compound; space group; system; theory; result
Sr2PbSi2; Cmmm; -; r2SCAN, from the optical spectrum; plasma frequency of the Drude term 4.01 eV
LiZn4GaO6; C222; temperature: 300, bands: hse06, carriers: electrons, doping: 19; r2SCAN's bands fitted to HSE06's (without spin-orbit coupling); HSE06 bandgap used in the calculation 3.12 eV
CaCo2Si2; I4/mmm; -; DFT (r2SCAN); "minimum plasma energy ħω_p over all directions 3.72 eV; largest plasma energy ħω_p along any direction 4.91 eV; r.m.s. velocity on the Fermi surface 5.55 10⁵ m/s; ρλ product 16.2 10⁻¹⁶ Ω m²; ρλ along the best axis 12.8 10⁻¹⁶ Ω m²; resistivity scaling figure of merit ρ_0 × λ (worst axis) 18.8 10⁻¹⁶ Ω m²"
RbNi3HgS2; R-3m; -; DFT (r2SCAN); calculated electronic band gap 0.00 eV
NaCuAs; P4/nmm; -; DFT (r2SCAN); "density 4.85 g cm⁻³; formation energy ΔE_cp relative to the most competing phases 19 meV/atom; energy of cohesion 2.96 eV per atom; DOS(E_F) 0.41 per eV per atom"
HfMoSi; Pnma; -; DFT (r2SCAN); net magnetic moment μ 0.00 μB/atom
LiMgPO4; I-4; -; DFT (r2SCAN); "density 2.50 g cm⁻³; formation energy ΔE_cp relative to the most competing phases 56 meV/atom; energy of cohesion 5.29 eV per atom"
Sr2Lu3As3; I4/mmm; -; r2SCAN+rVV10; V/N 30.0 Å3/atom